Simulation summary

Task: estimate the r²SCAN+rVV10 result for the reaction Nb-O + HF → Nb-F + H-O of one molecule with one Nb-O bond in Nb₂O₅ glass (encounter complex before reaction at one typical 2 Å bond, first shell of attacked Nb: 6 O, of departing O: 2 Nb, angle at O 163°) (remark: a learned potential made the glass; other bonds change too).
Answer: distance from the attacked Nb to the leaving O 2.03 Å, distance from the attacked Nb to the molecule's F 3.45 Å, distance from the molecule's F to the transferred H 1.04 Å and distance from the leaving O to the transferred H 4.15 Å